Computed values

formula  symmetry  case  theory  remark  ΔE_f [eV per atom]
tetragonal ZrTi4Co  P4/mmm, tetragonal  -  PBEsol  -  -0.13
triclinic Co2CuPtNi3  P-1, triclinic  -  PBEsol  -  0.00
rhombohedral PdAl4Si  R-3m, rhombohedral  -  HSE06  doubtful: it includes the strain energy of another functional's geometry  -0.35
monoclinic GaAl3InBP6  Cm, monoclinic  -  PBEsol  -  -0.31
rhombohedral Ga4Al2PAs5  R3, rhombohedral  -  PBEsol  -  -0.36
tetragonal Rb2VF2Br4  I4/mmm, tetragonal  -  HSE06  -  -2.07
cubic RuPdP  F-43m, cubic  -  MACE-MPA-0 (machine-learned potential)  -  -0.44
CaAl2Si2-type BaMg2As2  P-3m1, trigonal  -  LDA  doubtful: it includes the strain energy of another functional's geometry  -1.03
rhombohedral AcGaF6  R-3m, rhombohedral  -  PBEsol  -  -3.42
BiSeI  P21/m  sheet, 1 layer  PET-OMat-S+D3(BJ) (machine-learned potential)  -  -0.50
orthorhombic Co6Mg3AlSi2  Immm, orthorhombic  -  SevenNet-l3i5 (machine-learned potential)  -  -0.33
rhombohedral ordered Ga0.375Al0.625As0.75Sb0.25  R3m, rhombohedral  -  LDA  -  -0.30